Calculated properties

Task: estimate the r²SCAN result for Ni at an interstitial site in rutile germania in No. 136 (remark: this charge state isn't settled).
Answer: d$_{min}$(Ni–O), q = +3 1.77 Å, d$_{min}$(Ni–O), q = +2 1.86 Å and d$_{min}$(Ni–O), q = +1 1.82 Å